Computed values

Formula, Space group, Case, Method, Remark, Result
ordered Si0.5Ge0.5, Pm, "+1.6% uniaxial strain along [010], other dimensions held", Tersoff (force field), -, energy difference ΔE with respect to the unstrained lattice 2.830 meV atom⁻¹; uniaxial normal stress (compression negative) 2.623 GPa
MoPt2-type VPt2, -, "+2.4% biaxial strain in the (100) plane, other dimensions held", MEAM (force field), -, energy difference ΔE with respect to the unstrained lattice 30.12 meV atom⁻¹; direction-averaged in-plane stress σip (positive for tension) 12.73 GPa
α-BeSO4, -, -2% uniaxial strain along [110], PBE+D3(BJ), -, energy difference ΔE with respect to the unstrained lattice 1.008 meV atom⁻¹; uniaxial normal stress (compression negative) -1.109 GPa
SnSi3CGe3, Cm, "+2.4% uniaxial strain along [001], other dimensions held", PET-MAD-S 1.6 (machine-learned potential), -, energy difference ΔE with respect to the unstrained lattice 5.961 meV atom⁻¹; uniaxial normal stress (compression negative) 3.934 GPa
CuF2, -, "sheet, +2.4% biaxial strain in its plane", PET-OMat-S (machine-learned potential), -, energy difference ΔE with respect to the unstrained lattice 4.085 meV atom⁻¹; average in-plane stress (tensile positive) 0.854 N/m
ordered Ga0.875Al0.125Sb, Pmm2, "-2.4% biaxial strain in the (001) plane, other dimensions held", PET-MAD-S 1.6 (machine-learned potential), -, energy difference ΔE with respect to the unstrained lattice 12.22 meV atom⁻¹; direction-averaged in-plane stress σip (positive for tension) -2.979 GPa
ordered Mg0.5Zn0.5Al2O4, Cm, -1.5% biaxial strain in the (001) plane, SevenNet-l3i5 (machine-learned potential), -, energy difference ΔE with respect to the unstrained lattice 3.537 meV atom⁻¹; direction-averaged in-plane stress σip (positive for tension) -3.778 GPa
HfTiGeSi3, C2, "+2.4% biaxial strain in the (001) plane, other dimensions held", DFT (PBE), doubtful, energy difference ΔE with respect to the unstrained lattice 15.87 meV atom⁻¹
monoclinic HfO2, P21/c, "-2.25% biaxial strain in the (001) plane, other dimensions held", DFT (PBEsol), -, energy difference ΔE with respect to the unstrained lattice 21.86 meV atom⁻¹; direction-averaged in-plane stress σip (positive for tension) -13.88 GPa
FeNiHf2O6, R3, "+4.5% biaxial strain in the (0001) plane, other dimensions held", DFT (PBEsol), doubtful, energy difference ΔE with respect to the unstrained lattice 66.00 meV atom⁻¹
TiSn2S6, -, "two-dimensional (2D) nanosheet, +0.75% biaxial strain in its plane", DFT (PBEsol), -, energy difference ΔE with respect to the unstrained lattice 0.784 meV atom⁻¹; average in-plane stress (tensile positive) 0.647 N/m
CsKPtF6, F-43m, +1% uniaxial strain along [111], DFT (PBEsol), -, energy difference ΔE with respect to the unstrained lattice 0.001 meV atom⁻¹; uniaxial normal stress (compression negative) 0.178 GPa
cotunnite-type CaH2, Pnma, +2.25% shear strain between [001] and [100], DFT (PBE), -, energy difference ΔE with respect to the unstrained lattice 0.663 meV atom⁻¹; τ 0.796 GPa
EuZnSiSe4, Ama2, -1% biaxial strain in the (010) plane, PET-OMat-S (machine-learned potential), -, energy difference ΔE with respect to the unstrained lattice 1.077 meV atom⁻¹; direction-averaged in-plane stress σip (positive for tension) -0.637 GPa
LaLuO3, Pnma, +1% uniaxial strain along [001], MACE-MPA-0+D3(BJ) (machine-learned potential), -, energy difference ΔE with respect to the unstrained lattice 0.820 meV atom⁻¹; uniaxial normal stress (compression negative) 1.842 GPa
ordered W0.5Mo0.5O3, Imma, "+1% biaxial strain in the (100) plane, other dimensions held", DFT-LDA, -, energy difference ΔE with respect to the unstrained lattice 4.199 meV atom⁻¹; direction-averaged in-plane stress σip (positive for tension) 4.761 GPa
ZrO2, P4_2/nmc, +3% biaxial strain in the (110) plane, PET-OMat-S (machine-learned potential), -, energy difference ΔE with respect to the unstrained lattice 20.69 meV atom⁻¹; direction-averaged in-plane stress σip (positive for tension) 8.793 GPa
ordered PbSe0.4Te0.6, C2/m, -0.5% biaxial strain in the (001) plane, DFT-LDA, -, energy difference ΔE with respect to the unstrained lattice 0.525 meV atom⁻¹; direction-averaged in-plane stress σip (positive for tension) -0.566 GPa
galena (PbS), -, +2.4% uniaxial strain along [001], PET-OMat-S (machine-learned potential), -, energy difference ΔE with respect to the unstrained lattice 5.008 meV atom⁻¹; uniaxial normal stress (compression negative) 2.369 GPa
ZrCoH3, Cmcm, +1.12% shear strain between [001] and [010], MACE-MPA-0 (machine-learned potential), -, energy difference ΔE with respect to the unstrained lattice 0.218 meV atom⁻¹; τ 0.792 GPa
ordered ZnS0.5Te0.5, P3m1, -1.5% biaxial strain in the (11-20) plane, DFT (PBEsol), -, energy difference ΔE with respect to the unstrained lattice 3.930 meV atom⁻¹; direction-averaged in-plane stress σip (positive for tension) -1.678 GPa
Zr2Ni, I4/mcm, -2.4% biaxial strain in the (001) plane, PET-OMat-S (machine-learned potential), -, energy difference ΔE with respect to the unstrained lattice 10.95 meV atom⁻¹; direction-averaged in-plane stress σip (positive for tension) -3.723 GPa
C54-TiSi2, -, "+2.4% uniaxial strain along [100], other dimensions held", PET-OMAD-S (machine-learned potential), -, energy difference ΔE with respect to the unstrained lattice 7.141 meV atom⁻¹; uniaxial normal stress (compression negative) 6.709 GPa
Ba2BiTaO6, R-3, "+2% uniaxial strain along [0001], other dimensions held", PET-OMat-S (machine-learned potential), -, energy difference ΔE with respect to the unstrained lattice 3.348 meV atom⁻¹; uniaxial normal stress (compression negative) 3.185 GPa
C11b TaNi2, -, +1.5% biaxial strain in the (100) plane, EAM (force field), -, energy difference ΔE with respect to the unstrained lattice -0.782 meV atom⁻¹; direction-averaged in-plane stress σip (positive for tension) -0.492 GPa
alpha-LiAlO2, R-3m, -0.5% biaxial strain in the (0001) plane, WC, -, energy difference ΔE with respect to the unstrained lattice 0.609 meV atom⁻¹; direction-averaged in-plane stress σip (positive for tension) -2.417 GPa
In4GaP2As3, Imm2, "+3% biaxial strain in the (100) plane, other dimensions held", DFT (PBEsol), -, energy difference ΔE with respect to the unstrained lattice 20.20 meV atom⁻¹; direction-averaged in-plane stress σip (positive for tension) 3.800 GPa
TiNi4As2, P4_2/mnm, -1.5% uniaxial strain along [110], MACE-MPA-0 (machine-learned potential), -, energy difference ΔE with respect to the unstrained lattice 1.465 meV atom⁻¹; uniaxial normal stress (compression negative) -2.444 GPa
high-temperature clinoenstatite (MgSiO3), C2/c, +1% uniaxial strain along [001], rigid-ion Morse (force field), -, energy difference ΔE with respect to the unstrained lattice 0.634 meV atom⁻¹; uniaxial normal stress (compression negative) 1.861 GPa
ordered Mg0.2Zn0.8O, C2/m, -1.5% biaxial strain in the (001) plane, r2SCAN meta-GGA, -, energy difference ΔE with respect to the unstrained lattice 4.182 meV atom⁻¹; direction-averaged in-plane stress σip (positive for tension) -4.753 GPa
GaAl2As3, P3m1, "+2% biaxial strain in the (11-20) plane, other dimensions held", PET-OMAD-S (machine-learned potential), -, energy difference ΔE with respect to the unstrained lattice 8.719 meV atom⁻¹; direction-averaged in-plane stress σip (positive for tension) 2.930 GPa
ordered In0.2Ga0.6Al0.2Sb, Imm2, "+2.4% biaxial strain in the (001) plane, other dimensions held", PBE+D4, doubtful, energy difference ΔE with respect to the unstrained lattice 10.97 meV atom⁻¹